Simulation summary

monoclinic PtGeF6 [C2/m, no. 12] was studied in r2SCAN+rVV10, where its electron effective mass along [010] equals 1.4 mₑ and its electron effective mass at 2° from the c axis equals 6.1 mₑ.

Within r2SCAN+rVV10, monoclinic Li3LuI6 [C2, no. 5] is found to have an electron effective mass at 13° from the normal to the bc plane of 0.93 mₑ, an electron effective mass along [010] of 1.0 mₑ and an electron effective mass at 13° from the c axis of 1.2 mₑ.

Within DFT (r2SCAN), orthorhombic FrClF4 [Immm, no. 71] is found to have an effective electron mass in the a direction of 6.8 mₑ and a me* along c of 23 mₑ.

monoclinic C6H12CaO12Zn [C2/c, no. 15] was studied in r2SCAN+rVV10, where its effective electron mass in the a direction equals 1.1 mₑ, its electron effective mass along [010] equals 1.5 mₑ and its electron effective mass perpendicular to the ab plane equals 3.2 mₑ.

monoclinic Tl4Sb2S5 [Cm, no. 8] was studied in r2SCAN+rVV10, where its electron effective mass along a direction 2° from [10−1] equals 0.31 mₑ, its electron effective mass along a direction 4° from [101] equals 0.75 mₑ and its electron effective mass along [010] equals 1.5 mₑ.

Cd(NH3)2F2 [C2/m] was studied in r2SCAN+rVV10, where its electron effective mass at 4° from the normal to the bc plane equals 0.37 mₑ, its electron effective mass at 4° from the c axis equals 0.52 mₑ and its electron effective mass along [010] equals 0.55 mₑ.

monoclinic W2O3(PO4)2 [P2_1/m, no. 11] was studied in DFT (r2SCAN), where its electron effective mass along [010] equals 3.7 mₑ and its electron effective mass along a direction 11° from [101] equals 26 mₑ.

triclinic C22H26N4O4 [P-1, no. 2] was studied in r2SCAN+rVV10, where its electron effective mass along a direction 14° from [10−1] equals 6.7 mₑ, its electron effective mass m* along a direction tilted 13° from the reciprocal axis b* equals 11 mₑ and its electron effective mass along a direction 13° from [101] equals 12 mₑ.

Within DFT (r2SCAN), monoclinic Fr5TlF6 [C2/m, no. 12] is found to have an electron effective mass at 7° from the c axis of 1.7 mₑ, an electron effective mass along [010] of 2.0 mₑ and an electron effective mass at 7° from the normal to the bc plane of 2.6 mₑ.

tetragonal ZnBeTe2 [I-42d, no. 122] was studied in r2SCAN+rVV10, where its electron eff. mass (ab plane) equals 0.27 mₑ and its me* along c equals 1.6 mₑ.

Within r2SCAN+U, triclinic Cr3Ti(PO4)6 [P1, no. 1] is found to have an electron effective mass along a direction 15° from [1−10] of 4.0 mₑ, an electron effective mass along a direction 5° from [11−1] of 5.6 mₑ and an electron effective mass along a direction 10° from [111] of 6.9 mₑ.

rhombohedral CdRuF6 [R-3, no. 148] was studied in DFT (r2SCAN), where its electron eff. mass (ab plane) equals 9.7 mₑ and its me* along c equals 12 mₑ.

Within r2SCAN+rVV10, rhombohedral Pb2AcUS6 [R3, no. 146] is found to have an electron eff. mass (ab plane) of 15 mₑ and a me* along c of 16 mₑ.

Within r2SCAN+rVV10, triclinic C14H16F2N2O3 [P-1, no. 2] is found to have an effective electron mass along a direction 5° from [010] of 5.7 mₑ and an electron effective mass along a direction 8° from [10−1] of 13 mₑ.

Within r2SCAN+rVV10, rhombohedral CsZn2SbBr8 [R-3, no. 148] is found to have an electron eff. mass (ab plane) of 0.65 mₑ and a me* along c of 7.5 mₑ.

Within r2SCAN+rVV10, triclinic C7H7NO6Sr [P-1, no. 2] is found to have an electron effective mass at 14° from the c axis of 4.2 mₑ, an effective electron mass along a direction 14° from [010] of 6.0 mₑ and an electron effective mass at 10° from the normal to the bc plane of 12 mₑ.

Within r2SCAN+rVV10, orthorhombic LaBi3O4I4 [Amm2, no. 38] is found to have an electron effective mass along [010] of 0.22 mₑ, an effective electron mass in the a direction of 0.23 mₑ and a me* along c of 0.77 mₑ.

FrRb4I5 [R-3m] was studied in r2SCAN+rVV10, where its electron eff. mass (ab plane) equals 0.36 mₑ and its me* along c equals 0.45 mₑ.

Within DFT (r2SCAN), triclinic NaZnHP2O7 [P-1, no. 2] is found to have an electron effective mass along a direction 24° from [11−1] of 0.46 mₑ, an electron effective mass along a direction 25° from [1−1−1] of 0.48 mₑ and an electron effective mass along a direction 14° from [1−11] of 0.54 mₑ.

monoclinic C10H13BrO2 [P2_1, no. 4] was studied in r2SCAN+rVV10, where its electron effective mass along [010] equals 16 mₑ and its electron effective mass at 12° from c* equals 22 mₑ.

tetragonal CsRb2CdH5 [I4/mcm, no. 140] was studied in DFT (r2SCAN), where its electron eff. mass (ab plane) equals 0.66 mₑ and its me* along c equals 0.59 mₑ.

Within DFT (r2SCAN), rhombohedral SnTa3(PO4)6 [R3, no. 146] is found to have an electron eff. mass (ab plane) of 3.3 mₑ and a me* along c of 3.7 mₑ.

Within DFT (r2SCAN), rhombohedral SrIn2As2O7 [R32, no. 155] is found to have an electron eff. mass (ab plane) of 1.3 mₑ and a me* along c of 0.99 mₑ.

Within r2SCAN+rVV10, hexagonal RbYSeS [P6_3mc, no. 186] is found to have an electron eff. mass (ab plane) of 0.54 mₑ and a me* along c of 0.68 mₑ.

Within r2SCAN+rVV10, trigonal MgHgSe2 [P3m1, no. 156] is found to have an electron eff. mass (ab plane) of 0.10 mₑ and a me* along c of 0.083 mₑ.

Within r2SCAN+U, Sr3CoNbO7 [P1] is found to have an effective electron mass m*e (⊥ to that direction) of 0.31 mₑ.

triclinic Au2InAsSe4 [P1, no. 1] was studied in r2SCAN+rVV10, where its electron effective mass in a direction tilted 7 degrees from the a axis equals 0.28 mₑ, its electron effective mass at 10° from the c axis equals 0.34 mₑ and its electron effective mass m* along a direction tilted 8° from the reciprocal axis b* equals 2.2 mₑ.

Within DFT (r2SCAN), monoclinic Li2RuO3 [C2/c, no. 15] is found to have an electron effective mass along [010] of 0.74 mₑ and an effective electron mass in the a direction of 4.1 mₑ.

Within r2SCAN+U, Fe15O16 [C2/m] is found to have an electron effective mass along [010] of 7.2 mₑ, an electron effective mass in a direction tilted 5 degrees from the a axis of 10 mₑ and an electron effective mass at 5° from c* of 16 mₑ.

C20H20I2N8 [P-1] was studied in r2SCAN+rVV10, where its electron effective mass in a direction tilted 15 degrees from the a axis equals 18 mₑ and its electron effective mass m* along a direction tilted 15° from the reciprocal axis b* equals 47 mₑ.

Within DFT (r2SCAN), trigonal LaTiNbO6 [P-31c, no. 163] is found to have an electron eff. mass (ab plane) of 5.8 mₑ and a me* along c of 6.2 mₑ.

monoclinic RbPb2VCl8 [P2/m, no. 10] was studied in r2SCAN+U+rVV10, where its me* along c equals 27 mₑ and its electron effective mass along [010] equals 32 mₑ.